C1 Mo1 N2 Nb2 (No. 38) / r²SCAN / density of states within about 0.4 eV of the Fermi level 0.191 states/eV per atom / highest zone-centre vibration of the computed cell 662.5 cm⁻¹